LDA run on monoclinic YAgSSe in P2_1 (remark: doubtful: it includes the strain energy of another functional's geometry) finished: E_f = -1.3 eV atom⁻¹
N12 run on US2O9 in P-1 (remark: doubtful: it includes the strain energy of another functional's geometry) finished: E_f = -1.9 eV atom⁻¹
r²SCAN run on orthorhombic V4Ru8GaSi3 (vanadium ruthenium gallium silicide) in Pmmm finished: E_f = -0.6 eV atom⁻¹
r²SCAN run on cubic Pd-Al-In compound Pd6AlIn in Fm-3m finished: E_f = -0.5 eV atom⁻¹